zinc-blende gallium(III) arsenide (F-43m), titanium dopant on a gallium site, charge -1, spin 1, about Td symmetry, nucleus: As with 3 Ga at 2.42 to 2.43 Å and 1 Ti at 2.54 Å, 2.54 Å from the atom with the most spin, mean of 4 alike by r2SCAN on HSE06 geometries (remark: the isotropic part lacks core polarization; in a test radical the isotropic part was over 25% off the all-electron value) -> ⁷⁵As isotropic hyperfine coupling constant a_iso -41.5 MHz, ⁷⁵As anisotropic hyperfine constant b (A∥ = a + 2b) -2.25 MHz